Computed values

Ir1 Ni1 Sc1 Y1 (F-43m), (110)-oriented surface, film thickness 9.2 Å
functional: DFT-r2SCAN
mean distance to the closest neighbouring atom: 2.674 Å
separation of the film's two opposite outermost atomic planes: 7.497 Å
shortest interatomic distance: 2.614 Å